Simulation summary

crystal; symmetry; system; functional; remark; net spin moment [μB per atom]; experimental value
cubic Ti6Ga2C(1 1 1) surface; Fm-3m, #225; t_film = 14.0 Å; r2SCAN; doubtful; 0.5; -
rhombohedral K2AgNiBr6(10-10) surface; R-3, #148; t_film = 6.3 Å; PBEsol; -; 0.2; -
tetragonal FePd3; I4/mmm, #139; -; PBEsol; -; 1.0; FePd3 (Cu3Au type (L1_2), Pm-3m): saturation moment per atom = 0.975 μB
trigonal BaMnP2Se8; P-3, #147; -; WC; -; 0.2; -
beta-USi2; P6/mmm; -; mTASK; -; 0.9; -
cubic Ni8N(1 1 1) surface; Fm-3m, #225; t_film = 16.4 Å; HSE06; -; 0.7; -
TbVO4; I41/amd; (100) surface, 10.7 Å film; PBEsol; -; 1.0; -
Fe3Pt2; -; (001)-cut slab, t_film ≈ 9 Å, surface ∥ parent {100}_cubic, outermost Fe → Mn; PBEsol; -; 2.3; -
VOF; P41212; -; r2SCAN; -; 0.7; -
rhombohedral BaVO3; R-3m, #166; -; HSE06; -; 0.2; -
monoclinic HfTiVSe6; Cm, #8; two-dimensional crystal, thickness 1 layer; vdW-DF-cx; -; 0.1; -
tetragonal U2O2Te; I4/mmm, #139; -; HSE06; -; 1.2; -
monoclinic CoPd2(1 0 0) surface; C2/m, #12; t_film = 9.7 Å; PBEsol; -; 0.9; -
TiTaCo6; Pmm2; -; r2SCAN; doubtful; 0.9; -
NiC4N2H8O4; C2/m; sheet, 2 layers; HSEsol; -; 0.1; -
U2Ni2Sn; P4/mbm; (100) surface, 6.7 Å film; HSE06; -; 0.4; -
trigonal BaRuV2O8; P-3m1, #164; -; PBEsol; -; 0.2; -
hexagonal MnSn; P6/mmm, #191; -; HISS; -; 1.9; -
rhombohedral NaSmSe2; R-3m, #166; -; PBEsol+U+SOC; -; 1.2; -
tetragonal SrMoF6(1 1 0) surface; I4/m, #87; t_film = 8.7 Å; HSE06; -; 0.2; -
L12 Ni3Fe; Pm-3m, #221; -; optPBE-vdW; -; 1.2; saturation moment per atom = 1.22 μB (single crystal, 300 K, atomically ordered, volume magnetization)
VMo; -; (001)-cut slab, t_film ≈ 12 Å, surface ∥ parent {100}_cubic, outermost Mo → Cr; PBEsol; doubtful; 0.4; -
Ce2Ni2Sn; Immm; (001) surface, 3.9 Å film; PBEsol; -; 0.4; -
triclinic La4CoNi3O10; P-1, #2; -; PBEsol; -; 0.2; -